Simulation summary

Within r²SCAN+rVV10, the reaction Si-O + H2 → Si-H + H-O of one molecule with one Si-O bond in organosilicate glass (SiCOH) with CH3/Si = 2/3 (Si27C18O45H54 model) (attack at the Si of one SiO3C1 unit, 1.63 Å bond picked for low saddle-point energy, leaving O shared by 2 Si with a bridging angle of 134°) (remark: barely checked against measurements; the glass is a bond-switching model; probably about 0.2 eV too low, to judge by coupled cluster on molecules) is found to have a transition-state energy (relative to the free gas and the empty glass) of 2.42 eV and an activation barrier (from the molecule's lowest state beside the bond) of 2.36 eV.